Task: estimate the DFT (PBEsol) result for HfNbZn6 (P4/mmm).
Answer: average DOS within approximately ±0.2 eV of the Fermi level 0.492 states/eV per atom, modulus of rigidity (Hill average) 62.38 GPa, E_VRH 160.7 GPa, stiffness matrix element C11 174.0 GPa, stiffness matrix element C12 106.2 GPa and stiffness matrix element C13 99.05 GPa

Q: What does PET-OMat-S (machine-learned potential) give for UCu2Ge2 (P4/nmm)?
A: The minimum optical phonon frequency ω_min at the Γ point (imaginary modes negative) is 35.75 1/cm.

Q: What does DFT (PBEsol) give for Ga4B3N7 (R3m)?
A: The theoretical Eg is 2.62 eV.

Q: What does DFT (PBEsol) give for As3Ga4P (Amm2)?
A: The heat of formation is -0.33 eV atom⁻¹.